reaction Rh(acac)(cod)* → Rh(acac)* + cod* on Rh(111) precovered with 23.5 B per nm², 1.57 nm² cell, acac: acetylacetonate, cod: 1,5-cyclooctadiene by harmonic transition-state theory on r2SCAN+rVV10//rev-vdW-DF2 (remark: the same calculation in rev-vdW-DF2 missed its lab check on clean surfaces' barriers; the surface itself rearranges; an adsorbed state may be short-lived; the layer has a lower arrangement that the search missed; the barrier may be far too high, as the path may not begin at the reactant's lowest pose; the layer rearranges into a higher form than its reference, and a lower one may exist; the search may have missed a lower arrangement of the layer; the path may rise further; only an estimate, as no saddle converged; the slab's lower magnetic state isn't used; may be too fast, as any rise to the separated fragments isn't counted) -> decadic logarithm of the forward rate coefficient in s⁻¹ at 200 °C 5.7, decadic logarithm of the forward rate coefficient in s⁻¹ at 300 °C 7.0, decadic logarithm of the forward rate coefficient in s⁻¹ at 400 °C 7.9
reaction chd* → cyclo[CH2CHCHCHCHCH]* + H* on Ru(0001) precovered with 11.8 H per nm², 1.02 nm² cell, chd: 1,3-cyclohexadiene by harmonic transition-state theory on optB88-vdW//rev-vdW-DF2 (remark: the same calculation in rev-vdW-DF2 missed its lab check on clean surfaces' barriers; may be too fast, as any rise to the separated fragments isn't counted) -> decadic logarithm of the forward rate coefficient in s⁻¹ at 200 °C 10.1, decadic logarithm of the forward rate coefficient in s⁻¹ at 300 °C 10.6, decadic logarithm of the forward rate coefficient in s⁻¹ at 400 °C 11.0
reaction Ir(cyclo[CCH2CH2CHCHCH2CH2CH])(MeCp)* → Ir(MeCp)* + cyclo[CCH2CH2CHCHCH2CH2CH]* on Ir(111) precovered with 3.7 N per nm², 1.61 nm² cell by harmonic transition-state theory on r2SCAN+rVV10//rev-vdW-DF2 (remark: the same calculation in rev-vdW-DF2 missed its lab check on clean surfaces' barriers; an adsorbate's ring lies on the surface, and has nearly left its metal; DFT didn't follow the whole path) -> decadic logarithm of the forward rate coefficient in s⁻¹ at 200 °C -6.6, decadic logarithm of the forward rate coefficient in s⁻¹ at 300 °C -3.0, decadic logarithm of the forward rate coefficient in s⁻¹ at 400 °C -0.5
surface reaction CH₃CH₂OH_ads → CH₃CH₂O_ads + H_ads on Mo(110) with 2.9 × 10¹⁴ cm⁻² of preadsorbed (CH₃)₃CN, 1.75 nm² cell by harmonic transition-state theory on r2SCAN+rVV10//rev-vdW-DF2 (remark: the same calculation in rev-vdW-DF2 missed its lab check on clean surfaces' barriers) -> decadic logarithm of the forward rate coefficient in s⁻¹ at 200 °C 9.1, decadic logarithm of the forward rate coefficient in s⁻¹ at 300 °C 9.6, decadic logarithm of the forward rate coefficient in s⁻¹ at 400 °C 10.0, 300 °C reverse rate constant per site at unit coverages, log10(k/s⁻¹) -5.0